Computed values

* gas-phase dissociation Sb(NHMe)3 → Sb(NHMe)2 + NHMe: B2GP-PLYP-D3(BJ)//ωB97X-D3(BJ) (remark: not checked against measurements) energy required to break the bond at T = 0 K 2.61 eV
* RuCp2 adsorbed on Ru(10-15) precovered with 8.9 O per nm², A = 1.69 nm²: r²SCAN+rVV10//rev-vdW-DF2 (remark: the same calculation in rev-vdW-DF2 missed its lab check on clean surfaces; the layer rearranges into a higher form than its reference, and a lower one may exist; an adsorbate's ring lies on the surface, and has nearly left its metal; the layer has a lower arrangement that the search missed; the search may have missed a lower arrangement of the layer) energy of adsorption (negative = exothermic) -2.91 eV
* amorphous Si40C44H60 (SiC:H, [H] = 42 at.%), reaction Si-CH3 + HBr → Si-Br + CH4 of one molecule with one Si-CH3 bond, for cleavage of one typical Si–C bond of length 1.86 Å, Si center bound to 4 C, departing C bound to 3 H and 1 Si, angles at C of 107°, 113° and 114° to the bond: r²SCAN on r²SCAN+rVV10 geometries (remark: the same calculation in r2SCAN+rVV10 missed its lab check on reaction energies; the glass is a bond-switching model) ΔEr (free gas + empty glass → reacted glass + free gaseous byproduct, < 0 if favorable) -1.14 eV
* ZnO, tin–copper complex (SnZn–CuZn), charge +2, spin 1/2, about C1 symmetry, nucleus: Sn with 4 O at 1.95 to 1.96 Å, part of the defect, 3.49 Å from the atom with the most spin: HSE local spin population from Voronoi analysis 0.000 electrons
* CuAu-I ordered InGaAs2 in P-4m2, Rh on Ga's site, net spin 1 μB at charge +1 and 2 μB at charge 0: HSE (remark: the spin is unsure; such barriers missed their lab check, and real ones can be far lower) classical e⁻ capture barrier (CCD curve crossing, q_initial = +1) 0.11 eV, Marcus electron-capture barrier, q = +1 0.11 eV, ΔEb for h⁺ capture (Marcus), initial charge state 0 0.02 eV
* a-In–Ga–Zn–O with cation ratio In:Ga:Zn = 5:1:3, Zn atom (bonded to 3 O and 1 H; to 4 O without the defect; 1.97 Å from the defect) at an O vacancy holding two H (charge +2; as one H on metal and a hydroxyl; the missing O was bonded to 2 In and 2 Zn; nearest metals In at 1.9 Å, Zn at 2.1 Å, Zn at 2.2 Å, In at 2.6 Å and Zn at 3.7 Å): r²SCAN (remark: such values missed their lab check; a learned potential made the glass) electric quadrupole interaction constant C_Q(⁶⁷Zn) 30.3 MHz, electric field gradient asymmetry parameter 0.74
* alpha-Al2O3 in R-3c, Ga on Al's site next to interstitial O, charge -1, spin 1/2, about C1 symmetry, nucleus: O with 4 Al at 1.83 to 1.99 Å, 2.18 Å from the atom with the most spin: HSE (remark: this charge is never the stable one) net p-electron spin within the atom's projector augmented-wave sphere 0.032 electrons
* In atom dissolved interstitially in amorphous CaMgSi2O6, q = +3 e, Fermi level in mid-gap, arithmetic mean over the global-minimum sites of the cells: HSE06 on r²SCAN geometries (remark: not checked against measurements; a learned potential made the glass) solution energy relative to an isolated In atom -1.37 eV
* Si(100)-2×1 fully covered by Cl-Si-Si-Cl dimers, one impact of a neutral 75 eV Ar atom, impinging along the normal 0.1 Å from the top atom (Cl), path 0.10 Å from Cl raised 1.9 Å above the top and 0.67 Å from Si at the top, 0 K substrate, depth positive below the host's top atom, negative above: r²SCAN molecular dynamics (remark: one trajectory, not a mean) slab kinetic energy at 404.2 fs 12.22 eV, slab kinetic energy at 488.2 fs 13.11 eV
* amorphous In-Ga-Zn oxide (In:Ga:Zn = 2:1:3), O atom (bonded to 2 Ga and 1 Zn; 2.43 Å from the defect) at an O vacancy (charge +2; the missing O was bonded to 3 In and 1 Ga; nearest metals In at 2.2 Å, In at 2.3 Å, In at 2.5 Å, Ga at 2.6 Å and Ga at 3.1 Å): LAK on r²SCAN geometries (remark: such values missed their lab check; a learned potential made the glass) ¹⁷O quadrupole coupling C_Q (eQV_zz/h) 4.25 MHz
* AlN, sulfur–beryllium complex (SN–BeAl), most favourable atomic arrangement for each defect charge: r²SCAN (remark: not checked against measurements) minimum principal component of the elastic dipole tensor, charge state +1, Fermi level at the valence band maximum (positive for expansion) 8.1 eV, intermediate principal component of the defect elastic dipole in charge state +1, Fermi energy at the valence-band maximum, positive for a defect that expands the host 10.8 eV, largest principal value of the elastic dipole tensor in charge state +1 with the Fermi level at the VBM (positive for lattice expansion) 17.6 eV
* polar Pca2₁ phase of Hf0.5Zr0.5O2 with 3.12 cat.% Sc and 3.12 cat.% P, zero stress, single Hf15Zr15ScPO64 SQS, homogeneous polarization switching via Pbcm, O ions crossing the cation planes: LDA (remark: the same calculation in r2SCAN+rVV10 missed its lab check; real films switch at far lower fields) intrinsic Ec from the steepest slope of the path (forward) 32.5 MV/cm, ideal coercive field from the steepest point of the switching energy profile, backward 33.3 MV/cm
* amorphous In-Ga-Zn oxide (In:Ga:Zn = 2:3:1), O atom (bonded to 1 In, 2 Ga and 1 Zn; 3.36 Å from the defect) at an O vacancy holding one H (charge -1; as H on metal; the missing O was bonded to 1 In, 1 Ga and 1 Zn; nearest metals In at 1.8 Å, Zn at 2.1 Å, Ga at 2.3 Å, In at 3.2 Å and In at 3.3 Å): LAK on r²SCAN geometries (remark: such values missed their lab check; a learned potential made the glass; it may ionize in a larger cell; metals trap two of the electrons, and in HSE06 such forms are almost never as stable as charge +1; includes a lasting rearrangement of the glass; the sign means little, as η is near 1) ¹⁷O quadrupole coupling C_Q (eQV_zz/h) 2.92 MHz
* the gas-phase protolysis MoHCp(CO)3 + CH3OH → Mo(CH3O)Cp(CO)3 + H2: PBE0-D3(BJ) on a saddle from the learned potential OrbMol-v2 (remark: not checked against measurements; DFT didn't confirm this saddle) Eel(TS) − ΣE_el(isolated reactants) for the singlet path 225.2 kJ/mol
* amorphous In-Ga-O with In:Ga = 3:1, In atom (bonded to 6 O; 2.72 Å from the defect) at an O vacancy (charge +2; the missing O was bonded to 3 In and 1 Ga; nearest metals In at 2.1 Å, Ga at 2.4 Å, In at 2.5 Å, In at 2.7 Å and Ga at 3.3 Å): r²SCAN (remark: such values missed their lab check, which had only other elements; a learned potential made the glass) nuclear quadrupole interaction constant C_Q(¹¹⁵In) -160 MHz, electric field gradient asymmetry parameter 0.55
* stibnite Sb2S3 in Pnma, Ag on Sb's site, on the 4c site with 6 S neighbours at a mean 2.84 Å: DD-RSH-CAM (remark: less sure for a partly filled d or f shell; a charge may not be stable) charge-state transition level (2+/+) referenced to the VBM 0.12 eV, charge-state transition level (2+/+) under the CBM 1.69 eV, charge-state transition level (+/0) referenced to the VBM 0.19 eV, charge-state transition level (+/0) under the CBM 1.62 eV